Computed values

## LaPd₂Si₂ (lanthanum palladium silicide) [P4/nmm]
r2SCAN meta-GGA results
avg. Bader charge (La): 1.59 e
avg. Bader charge (Pd): -0.98 e
avg. Bader charge (Si): 0.18 e

## FrIn₃I₈ (francium indium iodide) [P3̄m1]
r2SCAN+rVV10 results
avg. Bader charge (Fr): 0.86 e
avg. Bader charge (In): 1.01 e
avg. Bader charge (I): -0.49 e

## C₁₅H₁₆O₅ [P1̄]
r2SCAN+rVV10 results
avg. Bader charge (C): 0.33 e
avg. Bader charge (H): 0.05 e
avg. Bader charge (O): -1.17 e

## La3Ag4Al2 [C2/m]
r2SCAN meta-GGA results
avg. Bader charge (La): 1.42 e
avg. Bader charge (Ag): -1.18 e
avg. Bader charge (Al): 0.23 e

## intermetallic La₃Cu₄Zn₄ [Immm]
r2SCAN meta-GGA results
avg. Bader charge (La): 1.34 e
avg. Bader charge (Cu): -0.72 e
avg. Bader charge (Zn): -0.29 e

## La₂PdCuGe₂ (lanthanum palladium copper germanide) [P6̄m2]
r2SCAN meta-GGA results
avg. Bader charge (La): 1.59 e
avg. Bader charge (Pd): -0.91 e
avg. Bader charge (Cu): -0.41 e
avg. Bader charge (Ge): -0.93 e

## intermetallic NiRu₂ [C2/c]
r2SCAN meta-GGA results
avg. Bader charge (Ni): 0.03 e
avg. Bader charge (Ru): -0.01 e

## intermetallic IrCuZn₂ [Pmmn]
r2SCAN meta-GGA results
avg. Bader charge (Ir): -0.98 e
avg. Bader charge (Cu): 0.13 e
avg. Bader charge (Zn): 0.42 e

## Y₁₂Co₅Sb (yttrium cobalt antimonide) [Immm]
r2SCAN meta-GGA results
avg. Bader charge (Co): -2.12 e
avg. Bader charge (Sb): -2.12 e

## Pb2MoO3F4 [Cc]
r2SCAN meta-GGA results
avg. Bader charge (Pb): 1.62 e
avg. Bader charge (Mo): 2.83 e
avg. Bader charge (O): -0.98 e
avg. Bader charge (F): -0.78 e

## SrNiPdAs₂ (strontium nickel palladium arsenide) [P4/nmm]
r2SCAN meta-GGA results
avg. Bader charge (Sr): 1.41 e
avg. Bader charge (Ni): -0.02 e
avg. Bader charge (Pd): -0.46 e
avg. Bader charge (As): -0.46 e

## intermetallic LaPdAuGa₂ [P4/nmm]
r2SCAN meta-GGA results
avg. Bader charge (La): 1.64 e
avg. Bader charge (Pd): -0.81 e
avg. Bader charge (Au): -1.36 e
avg. Bader charge (Ga): 0.26 e

## cesium hexachlororuthenate(IV) (Cs₂RuCl₆) [Fm3̄m]
r2SCAN+rVV10 results
avg. Bader charge (Cs): 0.87 e
avg. Bader charge (Ru): 1.43 e
avg. Bader charge (Cl): -0.53 e

## intermetallic La₃Y₂Ir₂ [C2/m]
r2SCAN meta-GGA results
avg. Bader charge (La): 0.92 e
avg. Bader charge (Y): 1.16 e
avg. Bader charge (Ir): -2.53 e

## KAuZrTe2Se [P21/m]
r2SCAN+rVV10 results
avg. Bader charge (K): 0.80 e
avg. Bader charge (Au): -0.30 e
avg. Bader charge (Zr): 1.88 e
avg. Bader charge (Te): -0.74 e
avg. Bader charge (Se): -0.91 e

## LaNi₂Si₂ (lanthanum nickel silicide) [P4/nmm]
r2SCAN meta-GGA results
avg. Bader charge (La): 1.52 e
avg. Bader charge (Ni): -0.63 e
avg. Bader charge (Si): -0.13 e

## RuIrGaGe [F-43m]
r2SCAN meta-GGA results
avg. Bader charge (Ru): -0.34 e
avg. Bader charge (Ir): -0.94 e
avg. Bader charge (Ga): 0.74 e
avg. Bader charge (Ge): 0.54 e

## intermetallic FeRh₃ [P6₃/mmc]
r2SCAN meta-GGA results
avg. Bader charge (Fe): 0.77 e
avg. Bader charge (Rh): -0.26 e

## intermetallic Ta₄CoCu [P4/mcc]
r2SCAN meta-GGA results
avg. Bader charge (Ta): 0.62 e
avg. Bader charge (Co): -1.37 e
avg. Bader charge (Cu): -1.13 e

## CuNi₅Te₈ (copper nickel telluride) [F4̄3m]
r2SCAN meta-GGA results
avg. Bader charge (Cu): 0.14 e
avg. Bader charge (Ni): 0.10 e
avg. Bader charge (Te): -0.08 e

## intermetallic Ca₃Ag₂In [Cmmm]
r2SCAN meta-GGA results
avg. Bader charge (Ca): 1.33 e
avg. Bader charge (Ag): -1.29 e
avg. Bader charge (In): -1.41 e

## intermetallic CuAuGa [Ama2]
r2SCAN meta-GGA results
avg. Bader charge (Cu): 0.17 e
avg. Bader charge (Au): -0.66 e
avg. Bader charge (Ga): 0.50 e

## lanthanum dioxymonocyanamide (La₂O₂(CN₂)) [P3̄m1]
r2SCAN meta-GGA results
avg. Bader charge (La): 2.14 e
avg. Bader charge (C): 1.71 e
avg. Bader charge (O): -1.36 e
avg. Bader charge (N): -1.63 e

## intermetallic Y₆Mg₂₃Au [Fm3̄m]
r2SCAN meta-GGA results
avg. Bader charge (Y): 1.40 e
avg. Bader charge (Mg): -0.26 e
avg. Bader charge (Au): -2.55 e

## Ni₂HfSb (nickel hafnium antimonide) [P6₃/mmc]
r2SCAN meta-GGA results
avg. Bader charge (Ni): -0.68 e
avg. Bader charge (Hf): 1.67 e
avg. Bader charge (Sb): -0.31 e

## intermetallic Y₂Au₃Al₅ [Ibam]
r2SCAN meta-GGA results
avg. Bader charge (Y): 1.72 e
avg. Bader charge (Au): -3.00 e
avg. Bader charge (Al): 1.12 e

## ordered AuBr₀.₂₅Cl₀.₇₅ [Cmm2]
r2SCAN+rVV10 results
avg. Bader charge (Au): 0.30 e
avg. Bader charge (Br): -0.19 e
avg. Bader charge (Cl): -0.34 e

## intermetallic Ag₆Au₃Sn [P2₁/m]
r2SCAN meta-GGA results
avg. Bader charge (Ag): 0.09 e
avg. Bader charge (Au): -0.26 e
avg. Bader charge (Sn): 0.24 e

## SrMg₂PtSi (strontium magnesium platinum silicide) [I4mm]
r2SCAN meta-GGA results
avg. Bader charge (Sr): 1.40 e
avg. Bader charge (Mg): 1.49 e
avg. Bader charge (Pt): -2.66 e
avg. Bader charge (Si): -1.72 e

## ZrBiSi₂O₈ [I4̄m2]
r2SCAN meta-GGA results
avg. Bader charge (Bi): 2.39 e
avg. Bader charge (Zr): 2.77 e
avg. Bader charge (Si): 3.31 e
avg. Bader charge (O): -1.47 e

## intermetallic Au₃GaBi₂ [Imm2]
r2SCAN meta-GGA results
avg. Bader charge (Au): -0.58 e
avg. Bader charge (Ga): 0.66 e
avg. Bader charge (Bi): 0.54 e

## Cs₂LaPu₃O₁₂ (cesium lanthanum plutonium oxide) [C2/m]
r2SCAN+U results
avg. Bader charge (Cs): 0.91 e
avg. Bader charge (La): 2.22 e
avg. Bader charge (Pu): 2.74 e
avg. Bader charge (O): -1.02 e